DFT results

We ran HSE06 on Zn₄Ni₂Y (space group I4/mmm, No. 139) (remark: doubtful: it includes the strain energy of another functional's geometry) and found that its ΔEf is -0.3 eV/atom. When Al₄GaIn₃Sb₃As₅ (space group Pm, No. 6) is calculated with LDA (remark: doubtful: it includes the strain energy of another functional's geometry), the ΔEf is -0.2 eV/atom. We ran BLYP on NiIrSrSb₂ (space group P4/nmm, No. 129) (remark: doubtful: it includes the strain energy of another functional's geometry) and found that its ΔEf is -0.5 eV/atom. We ran rev-vdW-DF2 on Cr₂NbSeS₅ (space group Cm, No. 8) and found that its ΔEf is -0.8 eV/atom. When RuFe₃Sc₂C₂P₂ (space group Cm, No. 8) is calculated with r²SCAN, the ΔEf is -0.6 eV/atom. We ran SOGGA on InAl3N2P2 (space group P3m1) (remark: doubtful: it includes the strain energy of another functional's geometry) and found that its ΔEf is -0.4 eV/atom. We ran HSE06 on Sc₆O₅ (space group C2/m, No. 12) and found that its ΔEf is -2.7 eV/atom. We ran r²SCAN on CuLiNaF₆ (space group P312, No. 149) and found that its ΔEf is -2.1 eV/atom. We ran LDA on Ca2NCl (space group P63/mmc) (remark: doubtful: it includes the strain energy of another functional's geometry) and found that its ΔEf is -1.9 eV/atom. When WRuO₅ (space group Pmma, No. 51) is calculated with mBEEF (remark: doubtful: it includes the strain energy of another functional's geometry), the ΔEf is -1.7 eV/atom. When Ni₄PtCo₄ (space group I4/mmm, No. 139) is calculated with r2SCAN+rVV10 (remark: doubtful: it includes the strain energy of another functional's geometry), the ΔEf is -0.1 eV/atom. We ran HSE06 on PbCdRb₂ (space group Cmcm, No. 63) and found that its ΔEf is -0.2 eV/atom. When ZnCd₂NAs (space group P2₁/m, No. 11) is calculated with PBEsol, the ΔEf is 0.2 eV/atom. We ran SevenNet-0 (machine-learned potential) on Ni₃PtSi₄ (space group P2₁/m, No. 11) and found that its ΔEf is -0.5 eV/atom. We ran LDA on Ga2SSeTe (space group Cm) (remark: doubtful: it includes the strain energy of another functional's geometry) and found that its ΔEf is -0.5 eV/atom. We ran MS0 on RbK2H2F (space group I4/mmm) (remark: doubtful: it includes the strain energy of another functional's geometry) and found that its ΔEf is -1.1 eV/atom. When Ru₃HfBa₄O₁₂ (space group R3̄m, No. 166) is calculated with PBEsol, the ΔEf is -2.3 eV/atom. We ran r²SCAN on Mg2Cu2HfSiO8 (space group C2/m) and found that its ΔEf is -2.4 eV/atom. We ran r²SCAN on In₂La₂Tl₃RbO₈ (space group C2/m, No. 12) and found that its ΔEf is -2.0 eV/atom. When Sr2Ag (space group C2/m) is calculated with PBEsol, the ΔEf is -0.2 eV/atom. We ran r²SCAN on Cu₅Si (space group P6̄2m, No. 189) and found that its ΔEf is -0.1 eV/atom. When SnZr₈Si₃Ge₄ (space group Cm, No. 8) is calculated with PET-OMat-S (machine-learned potential), the ΔEf is -0.8 eV/atom. We ran PET-OMat-S (machine-learned potential) on Ni₁₀Mg₂AsP₃ (space group C2, No. 5) and found that its ΔEf is -0.4 eV/atom. When TaZrC (space group C2/m, No. 12) is calculated with r²SCAN, the ΔEf is -0.7 eV/atom. We ran r²SCAN on AuIrV₅Nb (space group Pmm2, No. 25) and found that its ΔEf is -0.3 eV/atom. When SnHg3Se4 (space group Pmn21) is calculated with r²SCAN, the ΔEf is -0.2 eV/atom. When GaZrHf₃Si (space group C2, No. 5) is calculated with r²SCAN, the ΔEf is -0.6 eV/atom. We ran r²SCAN on Ni₆MnTiSc₄ (space group P3̄m1, No. 164) and found that its ΔEf is -0.4 eV/atom. We ran PBEsol on Bi₂Ti (space group I4/mcm, No. 140) and found that its ΔEf is -0.2 eV/atom. When Hf₄TeSe₃ (space group C2, No. 5) is calculated with mBEEF, the ΔEf is -1.0 eV/atom. We ran PBEsol on Pd₂Sc₂Ca (space group P4/mbm, No. 127) and found that its ΔEf is -0.6 eV/atom. We ran HSE06 on Y₄SrSe₅ (space group R3̄m, No. 166) and found that its ΔEf is -2.0 eV/atom.